Simulation summary

Task: estimate the scalar-relativistic CCSD(T) result for a single gas-phase pair of neutral Mn and Bi atoms (state: lowest found, energy reference: free atoms) (remark: not checked against measurements; lacks spin-orbit coupling, which matters here).
Answer: interaction energy at a separation of 1 Å 200.6 eV, interaction energy at a separation of 1.1 Å 133.2 eV, interaction energy at a separation of 1.2 Å 88.78 eV, interaction energy at a separation of 1.4 Å 39.39 eV, interaction energy at a separation of 1.5 Å 26.07 eV and interaction energy at a separation of 1.6 Å 17.31 eV